DFT results

The ligand transfer F* + BCl3 → Cl* + BFCl2, which hands Cl to a top Hf atom (originally bonded to 5 F and 3 O; already with 2 Cl in place of as many F; already 2.8 Å from its original site) on m-HfO2(-111) fluorinated to 18.3 F per nm² (1.31 nm² cell) was studied in ωB97M-V//r2SCAN+rVV10 (remark: not checked against measurements; other bonds change too; the starting surface has a lower form; the surface is metastable, as it has a lower form), where its energy of the separated products relative to the separated reactants equals -0.48 eV, its energy change from the separated reactants to the products as adsorbed, desorption not included equals -1.57 eV and its desorption energy of the volatile product equals 1.08 eV. Within rev-vdW-DF2//r2SCAN+rVV10, the etch step (*Ge)2(*SiH)GeH + OH(g) → (*Ge)2(*SiH)Ge• + H2O(g) (OH• taking H) on Si0.5Ge0.5(100)-(2×1), with one H on each dimer atom (1.22 nm² cell) (remark: not checked against measurements; one random arrangement of the alloy) is found to have an E_rxn (non-interacting products minus non-interacting reactants) of -2.30 eV, an energy of reaction from infinitely separated reactants to surface-bound products prior to desorption of -2.53 eV and a desorption energy E_des of the volatile product of 0.23 eV. loss of H from cyclo[C(C(C)(CH3))CHCHC(CH2)CHCH]* to the surface, giving cyclo[C(C(C)(CH3))CHCHC(CH)CHCH]* + H*, on Ru(10-11) was studied in rev-vdW-DF2 (remark: not checked against measurements), where its surface reaction energy ΔE, each adsorbate in its own cell equals -0.08 eV. Within RPBE//rev-vdW-DF2, cyclo[C(CH2)CCHCHCH]* → cyclo[C(CH)CCHCHCH]* + H* on Pt(111) (remark: not checked against measurements) is found to have a surface reaction energy ΔE, each adsorbate in its own cell of 0.20 eV. Within optB88-vdW//rev-vdW-DF2, the formation of CH2NH2* and H* from adsorbed CH3NH2 on (010)-oriented ScSi with Sc/Si surface termination (Miller indices for c < a < b) (remark: not checked against measurements; the program warned about an electronic state) is found to have a surface reaction energy ΔE, each adsorbate in its own cell of 0.00 eV. Within rev-vdW-DF2//r2SCAN+rVV10, the reaction O-H* + MoO2Cl2 → O-MoO2Cl* + HCl on a-TiO2 with an OH site density of 4.1 sites/nm² (1.46 nm² cell) (remark: not checked against measurements; one patch of a glass that a learned potential made) is found to have an adsorbed-product state energy with respect to the isolated reactants of -0.84 eV, a reaction energy to the fully separated products, referenced to the separated reactants of -0.46 eV and an E_des of the gaseous product of 0.38 eV. CHCHC(O)CHCHC* → CCHCHC(O)CHC* + H* on Mo(110) was studied in rev-vdW-DF2 (remark: not checked against measurements), where its surface reaction energy ΔE, each adsorbate in its own cell equals -0.22 eV. Within optB88-vdW//r2SCAN+rVV10, the reaction [C4H7O2]* + HfCl4 → Cl* + [C4H7O2]HfCl3 at a full inhibitor layer of butanoic acid (bound by nPrCOOH + NH2* → C4H7O2* + NH3; 4.3 per nm²) on amorphous Si3N4 with 4.3 NH2 and 4.3 NH per nm² (1.16 nm² cell) (remark: not checked against measurements; its edge-sharing tetrahedra may be unusually reactive; one patch of a glass that a learned potential made; the slab has a lower form) is found to have an adsorbed-product state energy with respect to the isolated reactants of 0.49 eV. the elementary step *Al(CH3)2 + *WOCl4 → *Al(CH3)2Cl + *WOCl3 on the W(110) surface was studied in rev-vdW-DF2 (remark: this method puts whole depositions too far uphill), where its surface reaction energy ΔE, each adsorbate in its own cell equals -0.88 eV. The reaction [C4H7O2]* + Ru(tmm)(CO)3 → [C4H7O2]Ru(tmm)(CO)2* + CO (Ru(tmm)(CO)3 = tricarbonyl(trimethylenemethane)ruthenium) at a full inhibitor layer of butanoic acid (bound by nPrCOOH + OH* → C4H7O2* + H2O; 0.7 per nm²) on methylated a-SiO2 (SiOCH model) with 2.8 Si-CH3 and 1.4 OH per nm² (1.45 nm² cell) was studied in r2SCAN+rVV10 (remark: not checked against measurements; one patch of a glass that a learned potential made; the slab may have a lower form), where its adsorbed-product state energy with respect to the isolated reactants equals 0.94 eV and its reaction energy to the fully separated products, referenced to the separated reactants equals 1.12 eV. Within rev-vdW-DF2 on r2SCAN+rVV10 geometries, the reaction Si-O + H2O → Si-OH + H-O of one molecule with one Si-O bond in Al2SiO5 in the amorphous state (at one 1.61 Å bond picked as typical, with the attacked Si bonded to 4 O, and the leaving O to 2 Si at an angle of 144° to the bond) (remark: the same calculation in r2SCAN+rVV10 missed its lab check on reaction energies; a learned potential made the glass; the search is unsure in glasses with a metal) is found to have an E(product) − E(empty glass) − E(free molecule) of 0.24 eV. N(CH3)3* → CH3N(CH2)CH3* + H* on Al/Co-terminated CoAl(110) was studied in optB88-vdW//rev-vdW-DF2 (remark: not checked against measurements), where its surface reaction energy ΔE, each adsorbate in its own cell equals -0.25 eV. the elementary step Al(CH3CH(CH2)CH3)3* + TiBr4* → Al(CH3CH(CH2)CH3)3Br* + TiBr3* on γ-TiAl(110) with Al termination was studied in RPBE//rev-vdW-DF2 (remark: this method puts whole depositions too far uphill; may include the slab's own magnetism), where its surface reaction energy ΔE, each adsorbate in its own cell equals -0.29 eV. The reaction SiH3(g) + H* → SiH4(g) (abstraction by a radical) at a surface Si atom at a step's edge on H-covered Si(001)-2×1 with unrebonded SB steps (4.73 nm² cell) was studied in HSE06-D3(BJ)//r2SCAN+rVV10 (remark: not checked against measurements), where its reaction energy with both reactants and products at infinite separation equals -0.56 eV, its E_rxn with the gaseous product still adsorbed, relative to the separated reactants equals -0.89 eV and its desorption energy of the gas-phase product equals 0.33 eV. the reaction Ti(C6H6)* → Ti(cyclo[CCHCHCHCHCH])* + H* on Si-terminated C54-TiSi2(111) was studied in RPBE//rev-vdW-DF2 (remark: this method puts whole depositions too far uphill), where its surface reaction energy ΔE, each adsorbate in its own cell equals 0.63 eV. Within r2SCAN+rVV10//rev-vdW-DF2, SiHCH3* → SiCH3* + H* on Co(0001) (remark: not checked against measurements) is found to have a surface reaction energy ΔE, each adsorbate in its own cell of -0.24 eV. cyclo[CH(SiI)CHCHCHCH]* decomposition to (Cp)* and SiI* over Si-terminated TiSi(210) (indexed with b < c < a) was studied in optB88-vdW//rev-vdW-DF2 (remark: not checked against measurements), where its surface reaction energy ΔE, each adsorbate in its own cell equals -0.20 eV. CF3CHO* → CF3CO* + H* on Ir(211) was studied in rev-vdW-DF2 (remark: not checked against measurements), where its surface reaction energy ΔE, each adsorbate in its own cell equals -0.56 eV. Within optB88-vdW//rev-vdW-DF2, CH3CH2CHCH2* → CH3CHCHCH2* + H* on Rh(111) (remark: not checked against measurements) is found to have a surface reaction energy ΔE, each adsorbate in its own cell of -0.48 eV. Within optB88-vdW//rev-vdW-DF2, dissociation of adsorbed SiBr2Cl into SiBr2* and Cl* on Si-terminated t-MoSi2(112) (tetragonal) (remark: not checked against measurements) is found to have a surface reaction energy ΔE, each adsorbate in its own cell of -0.31 eV. Within optB88-vdW//rev-vdW-DF2, CH2CHCCH* → CH2CHCC* + H* on Al/Ir-terminated IrAl(110) (remark: not checked against measurements) is found to have a surface reaction energy ΔE, each adsorbate in its own cell of 0.59 eV. The reaction Ru(tmm)(CO)3 → Ru(tmm)(CO)2* + CO* (Ru(tmm)(CO)3 = tricarbonyl(trimethylenemethane)ruthenium) at a full inhibitor layer of methanethiol (bound by MeSH → CH3S* + ½ H2; 6.1 per nm²), less one molecule per cell, on bare Cu(111) surface (1.48 nm² cell) was studied in optB88-vdW//r2SCAN+rVV10 (remark: not checked against measurements; a spectator ligand has slipped on or left its metal; the inhibitors move aside, over an unknown barrier), where its adsorbed-product state energy with respect to the isolated reactants equals 0.99 eV. Within rev-vdW-DF2, Al(N(CH3)2)3I* → Al(N(CH3)2)2I* + N(CH3)2* on the Al-terminated Al3Ta(110) surface (remark: this method puts whole depositions too far uphill) is found to have a surface reaction energy ΔE, each adsorbate in its own cell of -1.14 eV. Within r2SCAN+rVV10//rev-vdW-DF2, CH2CHCH2* → CH2CHCH* + H* on Ni(111) (remark: not checked against measurements) is found to have a surface reaction energy ΔE, each adsorbate in its own cell of 0.01 eV.